crystal; symmetry; system; functional; remark; result; experiment
Fe3Co3Ni2; P4mm; -; DFT-r2SCAN; -; net moment 1.93 μB/atom; -
orthorhombic lead carbonate; Pmmn; -; DFT (LDA); doubtful: it includes the strain energy of another functional's geometry; energy of formation -1.57 eV/atom; PbCO3 (cerussite, Pnma): formation enthalpy = -700 kJ/mol (298 K)
monoclinic ordered SnS1.5Se0.5; C2/m; -; HSE06+D3; -; "density 4.650 g/cm³; mean distance to the nearest neighbour 2.580 Å; lattice constant a 12.78 Å; lattice constant b 7.378 Å; lattice constant c 6.601 Å; β of the conventional cell 108.7 °"; -
tetragonal intermetallic Fe2CoNi; P4/mmm; -4.5% biaxial strain in the (110) plane; DFT-PBEsol; -; volume 10.3 Å³/atom; -